r²SCAN predicts that a neutral missing zirconium atom in ScZn3Zr2 (space group P4/mmm) (24-atom supercell, referenced to the pure elements) has a formation energy of 2.24 eV.
PET-OMat-S (machine-learned potential) gives a neutral missing tantalum atom (site 2 of 2) in C3NbTaV (space group P3m1) (48-atom supercell, referenced to the pure elements) a formation energy of 3.73 eV.
N12 predicts that a neutral Mg interstitial in Mg2Cd5ZnS8 (space group Cm) (32-atom cell, from the pure elements) (remark: doubtful: it includes the strain energy of another functional's geometry) has a formation energy of 1.91 eV.
r²SCAN predicts that a neutral Na vacancy (8-fold site) in Na3AlF6 (space group P21/c) (40-atom cell, from the pure elements) has a formation energy of 7.19 eV.
HSE06 gives a neutral Sc-on-La antisite in La3Y3ScSe8 (space group R-3m) (30-atom cell, from the pure elements) (remark: doubtful: it includes the strain energy of another functional's geometry) a formation energy of 1.36 eV.
HSE06 gives a neutral Mo vacancy (site 2 of 3) in Mo7Ag (space group P4/mmm) (32-atom cell, Mo-rich) (remark: doubtful: it includes the strain energy of another functional's geometry) a formation energy of 3.45 eV.
MACE-MPA-0 (machine-learned potential) predicts that a neutral missing germanium atom in AgAlGeS4 (space group I-4) (35-atom supercell, referenced to the pure elements) has a formation energy of 2.70 eV.
r²SCAN+D4 predicts that a neutral Al-on-In antisite (site 5 of 5) in In5AlP5As (space group Pm) (24-atom cell, from the pure elements) has a formation energy of -0.62 eV.
HSE06 gives a neutral Ge vacancy in TiVGe (space group I4/mmm) (30-atom cell, from the pure elements) (remark: doubtful: it includes the strain energy of another functional's geometry) a formation energy of 4.21 eV.
PBEsol+D3(BJ) predicts that a neutral missing aluminum atom (site 5 of 8) in ordered AlP0.125As0.375Sb0.5 (space group Pm) (32-atom supercell, referenced to the pure elements) (remark: doubtful: it includes the strain energy of another functional's geometry) has a formation energy of 2.48 eV.
PET-MAD-S 1.6 (machine-learned potential) predicts that a neutral missing vanadium atom in C3Ta5V (space group P3m1) (36-atom supercell, referenced to the pure elements) has a formation energy of 4.67 eV.
r²SCAN+SOC predicts that a neutral Zr vacancy (6-fold site) in Zr3C2Sn (space group P63/mmc) (36-atom cell, from the pure elements) (remark: doubtful: it includes the strain energy of another functional's geometry) has a formation energy of 7.12 eV.
r²SCAN predicts that a neutral S vacancy (site 2 of 3) in MgCd4S5 (space group I-4m2) (30-atom cell, from the pure elements) has a formation energy of 3.10 eV.
TM predicts that a neutral W vacancy (site 2 of 2) in TaNbW2Co12 (space group Pmm2) (32-atom cell, from the pure elements) (remark: doubtful: it includes the strain energy of another functional's geometry) has a formation energy of 4.17 eV.
r²SCAN predicts that a neutral missing potassium atom (6-fold site) in K3Mn2O8 (space group R-3m) (26-atom supercell, referenced to the pure elements) has a formation energy of 4.18 eV.
PET-OMat-S (machine-learned potential) predicts that a neutral missing indium atom (14-fold site) in CaIn6Pd6 (space group C2/m) (26-atom supercell, referenced to the pure elements) has a formation energy of 1.50 eV.
HSE06 predicts that a neutral Cu interstitial in MgIn2Se4 (space group P-42m) (28-atom cell, from the pure elements) (remark: doubtful: it includes the strain energy of another functional's geometry) has a formation energy of 0.75 eV.
PBEsol gives neutral bismuth on the chromium site in BiCrF6 (space group R-3) (32-atom supercell, referenced to the pure elements) a formation energy of 1.42 eV.
TM predicts that a neutral Pt vacancy in Rh2Pt (space group P-3m1) (27-atom cell, Pt-rich) (remark: doubtful: it includes the strain energy of another functional's geometry) has a formation energy of 1.82 eV.
SevenNet-0 (machine-learned potential) gives a neutral missing phosphorus atom in BaP2Pd4Sn (space group P4/mmm) (32-atom supercell, referenced to the pure elements) a formation energy of 1.65 eV.
LDA predicts that neutral krypton in an interstitial position in Al3Ir2 (space group P-3m1) (supercell of 45 atoms, under aluminum-rich conditions) (remark: doubtful: it includes the strain energy of another functional's geometry) has a formation energy of 3.39 eV.
MACE-MPA-0 (machine-learned potential) gives a neutral missing scandium atom (13-fold site) in In3NiSc4 (space group P4/mmm) (32-atom supercell, referenced to the pure elements) a formation energy of 1.85 eV.
PBEsol predicts that neutral hydrogen in an interstitial position in Al3As2P (space group I-4m2) (30-atom supercell, referenced to the pure elements) has a formation energy of 1.78 eV.
PBEsol predicts that a neutral Mo vacancy (6-fold site) in ZrMoN2 (space group P31m) (36-atom cell, from the pure elements) has a formation energy of 4.12 eV.
PBEsol predicts that a neutral missing tantalum atom (site 1 of 2) in C3Si2Ta (space group Cm) (36-atom supercell, referenced to the pure elements) has a formation energy of 2.37 eV.
r²SCAN+rVV10 predicts that a neutral missing titanium atom (next to 4 C and 2 N) in CN4Ti5 (space group I4/mmm) (50-atom supercell, referenced to the pure elements) has a formation energy of 5.81 eV.
PBEsol gives a neutral missing scandium atom in ordered Sc0.5Ga0.5N (space group R-3m) (28-atom supercell, referenced to the pure elements) (remark: doubtful) a formation energy of 8.59 eV.
SevenNet-l3i5 (machine-learned potential) predicts that a neutral O vacancy (site 7 of 9) in La5LuO9 (space group P3m1) (45-atom cell, from the pure elements) has a formation energy of 5.58 eV.
HSE06 gives neutral yttrium on the gallium site in Ga2OY4 (space group I4/mmm) (35-atom supercell, referenced to the pure elements) (remark: doubtful: it includes the strain energy of another functional's geometry) a formation energy of 3.99 eV.
r²SCAN gives neutral tungsten on the vanadium site in VW3 (space group Fm-3m) (supercell of 32 atoms, under tungsten-rich conditions) a formation energy of -0.12 eV.
r²SCAN predicts that a neutral missing tungsten atom in Ni2W (space group P6/mmm) (supercell of 36 atoms, under nickel-rich conditions) has a formation energy of 3.64 eV.
LDA predicts that a neutral missing hafnium atom in HfSi6TaZr (space group P2) (36-atom supercell, referenced to the pure elements) (remark: doubtful: it includes the strain energy of another functional's geometry) has a formation energy of 4.70 eV.